1. tetragonal HfTe4 (space group P4/mcc, #124): DFT (r2SCAN) (remark: without scattering by electrons; metallic, and in good metals electrons carry most of the heat; the lattice part leaves out scattering by electrons, so may be too high) electronic thermal conductivity LσT at 300 K (Wiedemann–Franz) 9.30 W/mK, κ_lat along the a axis at 300 K from the phonon Boltzmann equation in r2SCAN 2.46 W/mK, lattice thermal conductivity along the b axis at 300 K (BTE, r2SCAN) 2.46 W/mK, lattice thermal conductivity along the c axis at 300 K (BTE, r2SCAN) 4.00 W/mK, lattice contribution to the thermal conductivity at 300 K (directional average, single isotope per element, r2SCAN + BTE) 3.00 W/mK, r2SCAN-BTE phonon thermal conductivity at 300 K, maximised over all directions 4.00 W/mK
2. Pr3TiSb5 (space group P63/mcm): Boltzmann equation in r²SCAN (remark: without scattering by electrons; metallic, and in good metals electrons carry most of the heat; the lattice part leaves out scattering by electrons, so may be too high) charge-carrier thermal conductivity LσT at 300 K calculated with r²SCAN 14.00 W/mK, lattice thermal conductivity anisotropy ratio κ_max/κ_min at 300 K (BTE, r2SCAN) 1.44, r2SCAN BTE phonon thermal conductivity κ_ph in the direction of poorest heat conduction at 300 K 1.56 W/mK, lattice thermal conductivity (κ_xx + κ_yy + κ_zz)/3 at 300 K in r2SCAN 1.79 W/mK